Relaxed structures from a DFT study of a free-standing (110) film of 6 cation layers cut from tetragonal (P42/nmc) ZrO2; indexed on a 3.6 × 3.6 × 5.2 Å cell, with 1 H2O taken up on each face per 26 Å² cell

They can include metastable forms, forms that only their symmetry keeps from distorting, and reference structures, such as a clean host or a free molecule. Many lattices were held, and may come from another functional. Learned potentials proposed many of the starting structures, and made any amorphous part.

A film (4 H, 26 O and 12 Zr atoms), relaxed in r2SCAN+rVV10:
42
Lattice="5.0837 0 0 0 5.2038 0 0 0 30.8" pbc="T T F"
H 2.848 1.916 7.012
H 0.26 0.231 7.546
O 3.461 1.426 7.564
O 0.943 0.841 7.888
O 4.032 4.029 7.866
Zr 4.871 2.525 8.803
Zr 2.662 5.118 8.882
O 1.548 3.389 9.35
O 3.891 1.186 10.061
O 1.414 0.879 10.498
O 3.877 3.809 10.487
Zr 2.428 2.46 11.296
Zr 4.941 0.079 11.617
O 1.138 3.738 12.211
O 3.791 1.56 12.618
O 1.24 1.292 13.02
O 3.859 4.226 13.204
Zr 0.161 2.832 13.958
Zr 2.703 0.369 14.23
O 1.146 4.362 14.918
O 3.974 1.711 15.216
O 1.432 1.712 15.584
O 3.689 4.361 15.882
Zr 0.162 0.368 16.569
Zr 2.704 2.831 16.843
O 1.318 4.225 17.596
O 3.783 1.291 17.78
O 1.251 1.558 18.183
O 3.682 3.737 18.59
Zr 2.4 0.078 19.183
Zr 4.971 2.459 19.504
O 3.957 0.879 20.302
O 1.337 3.808 20.313
O 1.351 1.185 20.739
O 4.091 3.388 21.45
Zr 0.121 5.118 21.919
Zr 2.331 2.524 21.997
O 3.486 0.84 22.913
O 1.493 4.029 22.934
O 0.921 1.426 23.236
H 2.803 0.229 23.254
H 0.308 1.916 23.788

A film (4 H, 26 O and 12 Zr atoms), relaxed in r2SCAN+rVV10:
42
Lattice="5.0837 0 0 0 5.2038 0 0 0 30.9" pbc="T T F"
H 4.553 1.737 6.996
O 3.875 2.234 7.46
H 2.748 4.109 7.589
O 1.306 2.752 7.782
O 3.349 4.747 8.021
Zr 2.356 1.363 8.685
Zr 4.916 3.515 8.931
O 0.854 0.076 9.241
O 3.753 2.01 10.057
O 1.243 2.42 10.348
O 4.061 4.414 10.78
Zr 0.163 0.816 11.24
Zr 2.747 3.13 11.687
O 1.558 4.794 12.043
O 3.838 1.534 12.662
O 1.26 1.981 12.961
O 3.536 3.957 13.489
Zr 2.33 0.401 13.909
Zr 4.878 2.669 14.333
O 0.985 4.322 14.734
O 3.792 1.082 15.304
O 1.287 1.523 15.595
O 4.094 3.487 16.166
Zr 0.201 5.14 16.567
Zr 2.749 2.205 16.991
O 1.543 3.852 17.411
O 3.818 0.624 17.938
O 1.24 1.071 18.237
O 3.52 3.015 18.857
Zr 2.331 4.679 19.213
Zr 4.915 1.789 19.659
O 1.017 3.395 20.12
O 3.835 0.186 20.552
O 1.325 0.595 20.842
O 4.224 2.53 21.658
Zr 0.162 4.294 21.968
Zr 2.722 1.243 22.215
O 1.729 3.062 22.879
O 3.772 5.057 23.117
H 2.33 3.7 23.311
O 1.202 0.372 23.44
H 0.525 0.869 23.904
